Calculated properties

formula  symmetry  case  theory  remark  result
acac* + CH3OH* → Hacac* + CH3O* on Mo(110)  -  Hacac: acetylacetone (enol), acac: acetylacetonate  rev-vdW-DF2  this method missed its lab check; a lower minimum lies just before the saddle  E_act vs. separately adsorbed reactants 0.16 eV
amorphous In-Ga-Zn oxide (In:Ga:Zn = 2:1:3)  -  O atom (bonded to 1 In, 1 Ga and 2 Zn; 3.76 Å from the defect) at interstitial H (charge -1; as a hydroxyl; nearest metals Zn at 2.4 Å, Zn at 2.6 Å, In at 2.7 Å, In at 2.7 Å and Zn at 2.8 Å)  LAK on r²SCAN geometries  such values missed their lab check; a learned potential made the glass; it may ionize in a larger cell; metals trap two of the electrons, and in HSE06 such forms are almost never as stable as charge +1; includes a lasting rearrangement of the glass  nuclear quadrupole coupling constant C_Q of ¹⁷O -2.39 MHz
reaction Ru(tmm)(CO)3* + O* → Ru(CO)3* + CH2C(CH2)CH2O* on Ru(10-15)  -  tmm: trimethylenemethane  r²SCAN+rVV10//rev-vdW-DF2  this method puts whole depositions too far uphill  ΔE_rxn (species adsorbed separately) 0.38 eV
amorphous indium zinc oxide with an atomic In:Zn ratio of 5:1  -  In atom (bonded to 5 O; to 6 O without the defect; 2.76 Å from the defect) at an O vacancy holding one H (charge +1; as H on metal; the missing O was bonded to 4 In and 1 Zn; nearest metals Zn at 1.9 Å, In at 2.4 Å, In at 2.6 Å, In at 2.8 Å and In at 2.8 Å)  LAK on r²SCAN geometries  such values missed their lab check, which had only other elements; a learned potential made the glass  C_Q(¹¹⁵In) 216 MHz
an O vacancy near the interface of SiO2 on the polar faces of 4H-SiC  -  3.1 Å into the amorphous SiO2 from interface 1, the Si face, (0001), of 4H-SiC against SiO2, total charge 0, reaction: Si-Si + H2 → Si-H + H-Si  r²SCAN+rVV10  one path at one site in one model; not checked against measurements  ΔE‡ (forward) 1.63 eV; activation energy for the reverse reaction, Ea,r 2.47 eV; reaction energy, ΔE -0.83 eV
HCl(ads) on bare β-phase Mo2N(001)  -  coverage 0.69 per nm², intact  r²SCAN+rVV10  the surface is metastable, as it has a lower form; at best metastable, as a reacted form is lower in r2SCAN+rVV10  substrate deformation energy E_def,sub 0.04 eV; distortion energy of the adsorbate, E_dist,ads 0.00 eV; interaction energy of the deformed adsorbate and surface -0.52 eV; non-local van der Waals contribution to the adsorption energy -0.17 eV; adsorption ΔZPE 0.03 eV; highest harmonic wavenumber of the adsorbate 2737 cm-1
bare (10-10) face of AlN  -  C atom (bonded to 3 H and Ga, and to Al of the surface) of intact adsorbed GaMe3, coverage 1.08 per nm²  PBEsol ΔSCF on r²SCAN+rVV10 geometries  its lab check passed, but had no case like this; partly dissociated, with a bond stretched by over 18%; at best metastable, as a reacted form is lower  C 1s XPS binding energy referred to the vacuum level of the surface before adsorption and calibrated to a single measured peak 288.70 eV
one Ta atom on a free-standing InSe monolayer missing one Se atom from its upper face  -  where it lands from below  r²SCAN+rVV10  -  net atomic charge of Ta from Bader analysis 1.22 e; Hirshfeld atomic spin moment, Ta 0.56 Bohr magnetons; spin moment of the whole cell (N↑ − N↓) 1 Bohr magnetons; nearest-neighbor Ta–Se distance 2.45 angstrom; nearest-neighbor Ta–In distance 2.78 angstrom
methylated amorphous SiO2 (a model of SiOCH), with 2.8 Si-CH3 and 1.4 OH per nm²  -  reaction O-H* + Ta(NMe2)5 → O-Ta(NMe2)4* + HNMe2 (Ta(NMe2)5 = pentakis(dimethylamido)tantalum) at a full inhibitor layer of (dimethylamino)trimethylsilane (bound by SiMe3(NMe2) + H* → SiC3H9* + C2H7N; 0.7 per nm²), 1.45 nm² cell  r²SCAN+rVV10  one patch of a glass that a learned potential made; the slab may have a lower form  reacting H···N separation at the transition state 1.37 angstrom; reacting Ta···O separation at the transition state 3.19 angstrom; reacting O···H separation at the transition state 1.15 angstrom; reacting Ta···N separation at the transition state 2.20 angstrom
amorphous Ta2O5 with 4.7 OH per nm²  -  reaction O-H* + MoCl5 → O-MoCl4* + HCl at a full inhibitor layer of acetylacetone (enol) (bound by Hacac + OH* → C5H7O2* + H2O; 3.1 per nm²), 1.27 nm² cell, gas at 10 Pa  transition-state theory on optB88-vdW//r²SCAN+rVV10  not checked against measurements; one patch of a glass that a learned potential made; the slab has a lower form; with estimated vibrations  log10 of the site-normalised net rate (s⁻¹) at 250 °C, parallel reactions not considered -1.9; log10 of the site-normalised net rate (s⁻¹) at 400 °C, parallel reactions not considered -1.5; log10 of the site-normalised net rate (s⁻¹) at 550 °C, parallel reactions not considered -1.3
AlBrCl2* → AlBrCl* + Cl* step on the Al-terminated γ-TiAl(110) slab  -  -  optB88-vdW//rev-vdW-DF2  this method puts whole depositions too far uphill  ΔE_rxn (species adsorbed separately) 0.15 eV
ordered Ge0.25Si0.75  P-4m2, #115  sodium on the germanium site, an ordered alloy  hybrid DFT (HSE06)  a charge may not be stable; a further charge may be stable; this method missed its lab check  lowest value of q among the stable charge states -1 e
the aqueous oxidation of the Ge-Ge bond of Ge(OH)3-GeH3 (a cluster model of germanium) by peracetic acid  -  3 further explicit waters, etchant at 1 mol/L, multistep oxidation  PBE0-D3(BJ)/SMD//B3LYP-D4  this method missed its lab check  free energy of the pre-reaction complex with respect to the isolated reactants at 25 °C 16.9 kJ/mol; G(TS1) − G(separated reactants) for Ge–O formation at 25 °C 73.0 kJ/mol; ΔG(separated reactants → intermediate adduct) at 25 °C 62.5 kJ/mol; relative free energy ΔG of transition state 2 (Ge–O formation with rupture of Ge–Ge and O–O) at 25 °C with the separated reactants taken as zero 99.2 kJ/mol; product-complex free energy at 25 °C, referenced to the free reactants -343.8 kJ/mol
B2 ReTi  -  r2SCAN structure  LAK + Boltzmann transport with a constant mean free path  not checked against measurements  three-axis average of the transverse orbital MR at a field-mean free path product of 100 T nm 0.31 %; three-axis average of the transverse orbital MR at a field-mean free path product of 1000 T nm 12 %; orbital Δρ/ρ (B ∥ I, three-axis average, Bℓ = 100 T nm) 0.075 %; orbital Δρ/ρ (B ∥ I, three-axis average, Bℓ = 1000 T nm) 1.9 %
magnesium- and hafnium-codoped wurtzite GaN, with 4.17% and 4.17% of cation sites occupied, respectively  -  stress-free, one quasi-random Ga44Mg2Hf2N48 cell, uniform polarization reversal through the layered hexagonal structure  r²SCAN+rVV10  this method missed its lab check; real films switch at far lower fields  ideal coercive field from the steepest point of the switching energy profile, forward 36.5 MV/cm; theoretical intrinsic coercivity from the steepest slope of the polarization-reversal path, backward 35.4 MV/cm
Ti(NH2) adsorbed on N/Ti-terminated TiN(100)  -  -  rev-vdW-DF2  -  net Bader charge of the adsorbate 0.24 e; work-function difference between the surface with and without the adsorbate, one adsorbate per 1.07 nm² -0.12 eV; highest harmonic vibrational frequency of the adsorbate 3415 cm-1
Al  Fm-3m  Ni on Al's site at the intrinsic stacking fault on (111)  r²SCAN (VASP)  this method missed its lab check  change in fault energy per 1% of sites, estimated for a dilute random solid solution 5.1 mJ/m²
pristine CoSi2(111) terminated by a complete Si–Co–Si triple layer  -  Ti atom (bonded to 4 N, and to Co of the surface) of intact adsorbed Ti(NMe2)4, coverage 0.91 per nm²  PBEsol ΔSCF on r²SCAN+rVV10 geometries  its lab check passed, but had no case like this; its calibration, in a metal, may not carry over; less sure for a transition metal in a compound  Ti 2p3/2 binding energy (referenced to the Fermi level, calibrated to one measured line) 455.18 eV
a-InGaZnO (In:Ga:Zn = 5:1:6)  -  In atom (bonded to 6 O; 2.85 Å from the defect) at interstitial H (charge -1; as a hydroxyl; nearest metals In at 2.6 Å, Zn at 2.6 Å, In at 2.7 Å, Zn at 2.7 Å and In at 2.8 Å)  HSE06 on r²SCAN geometries  such values missed their lab check, which had only other elements; a learned potential made the glass; the structure isn't a minimum in HSE06; it may ionize in a larger cell; metals trap two of the electrons, and in HSE06 such forms are almost never as stable as charge +1  C_Q(¹¹⁵In) -199 MHz
Ta_Al at the Σ3 (111)[1-10] STGB in CsCl-type RhAl  -  one solute atom per 0.61 nm²  DFT (r2SCAN)  not checked against measurements  energy of the solute at its most stable segregation site minus that on a substitutional site in bulk RhAl -0.43 eV
a-InGaZnO (In:Ga:Zn = 1:1:2)  -  O atom (bonded to 2 In and 2 Zn at 1.91 to 2.28 Å), defect-free, quenched sample 3  r²SCAN with semicore states  such values missed their lab check; a learned potential made the glass  nuclear quadrupole coupling constant C_Q of ¹⁷O -2.68 MHz
the reaction HI* + O* → OH* + I* on Ni-terminated δ-Ni2Si(100) (axes b < a < c)  -  -  rev-vdW-DF2  this method missed its lab check  E_act vs. separately adsorbed reactants 0.04 eV
chlorine-passivated silicon (111) surface  -  reaction SiH2(g) + Cl* → SiH2Cl* (insertion in a surface bond) at a surface Si atom, 1.15 nm² cell  rev-vdW-DF2//r²SCAN+rVV10  not checked against measurements; other bonds change too; the saddle covers only part of the step; the saddle may be that of another motion  Ea from an intermediate 2.06 eV
ZrO2:Al,Nb (12.5 and 12.5 cat%, respectively) in the monoclinic P21/c phase  -  stress-free, one quasi-random Zr24Al4Nb4O64 cell  r²SCAN+rVV10  not checked against measurements  smallest pseudocubic lattice constant 5.069 angstrom; bpc (apc ≤ bpc ≤ cpc) 5.092 angstrom; longest pseudocubic axis 5.314 angstrom